* AlGa₅InP₇ (R3m): hybrid DFT (HSE06) calculated minimum direct band gap 2.076 eV, directionally averaged hole effective mass (harmonic mean) 0.354 m_e
* RbLiHgTe2 (Cmme): rev-vdW-DF2 (remark: doubtful) directionally averaged hole effective mass (harmonic mean) 1.385 m_e
* Al₂In₂P₃Sb (Pmm2): DFT (r2SCAN) volume per atom 25.1 Å³/atom
* CoGeIrSi (Pmn2₁): PET-OMat-S (machine-learned potential) (remark: doubtful: it relaxed to a cell whose proportions differ from the given one's by over 8%) lowest q = 0 optical phonon frequency ν_opt (minus sign if imaginary) 86.82 cm-1
* Pd8Ag (I4/mmm): EAM (force field) volume per atom 14.9 Å³/atom
* Au₃Hf₂Mg (P4/mmm), at 7.5 GPa: DFT (r2SCAN) length of lattice vector a 3.099 angstrom, c 11.03 angstrom, ρ 15.25 g/cm³, average distance from each atom to its closest neighbor 2.838 angstrom, min. Au–1NN distance 2.776 angstrom, distance from gold to the furthest atom in its first coordination sphere 3.099 angstrom
* AlCu₂Ru (F4̄3m): SevenNet-0 (machine-learned potential) Hill-averaged shear modulus G_H 32.79 GPa, Hill-averaged Young's modulus 92.33 GPa, elastic tensor component C11 185.4 GPa, elastic tensor component C12 157.7 GPa, elastic tensor component C44 57.69 GPa, polycrystalline Poisson's ratio ν (Hill average) 0.408
* AsNaO₅Zr (C2/c): r2SCAN0+SOC calculated electronic band gap 6.33 eV